Simulation summary

r2SCAN molecular dynamics run on monolayer of MoS2, then modified (S replaced by 2 O: 2.9 per nm²), recoil ejection of S from the surface, kick along the outward normal to the S atom, which has 4 S-Mo bonds to the surface and lies 2.17 Å below the highest atom, 1.40 nm² cell at 0 K, one trajectory after a recoil of 7.75 eV finished: restoring force on S at 106.12 fs = -0.01 eV/Å, restoring force on S at 130.12 fs = -0.19 eV/Å, restoring force on S at 151.12 fs = -0.02 eV/Å, restoring force on S at 172.12 fs = 0.03 eV/Å